DFT results

When ordered Ta$_{0.5}$Nb$_{0.5}$P in Imm2, #44 is calculated with MACE-MPA-0+D3(BJ) (machine-learned potential), the minimum optical phonon frequency ω$_{min}$ at the Γ point (imaginary modes negative) is 131.5 cm-1.
We ran MACE-MPA-0 (machine-learned potential) on ordered AuIn$_{0.5}$Ga$_{0.5}$O$_2$ in C2/m, #12 and found that its minimum optical phonon frequency ω$_{min}$ at the Γ point (imaginary modes negative) is 44.06 cm-1.
When willemite-II silicon nitride (uniaxial strain ε = -1% along [111]) is calculated with PET-OMAD-S (machine-learned potential), the minimum optical phonon frequency ω$_{min}$ at the Γ point (imaginary modes negative) is 262.1 cm-1.
We ran SevenNet-l3i5 (machine-learned potential) on ordered ZnS$_{0.5}$Se$_{0.5}$ in P6$_3$mc, #186 and found that its minimum optical phonon frequency ω$_{min}$ at the Γ point (imaginary modes negative) is 41.65 cm-1.